Computed values

r²SCAN+rVV10 with HSE06 band edges run on Ga4SnSb2Se in I-42m, no. 121, point defect Ho_{Ga}, Δμ at the growth limit of lowest defect ΔH_f finished: formation energy with Fermi level at valence band top (charge +2) = 3.19 eV, formation energy with Fermi level at valence band top (charge 0) = 2.86 eV, formation energy with Fermi level at valence band top (charge -1) = 4.18 eV
r2SCAN run on Zr4GeN2 (100) surface in Cmcm, no. 63, terminated by Zr4GeN2 over Zr4GeN2 finished: surface energy = 2.08 J/m2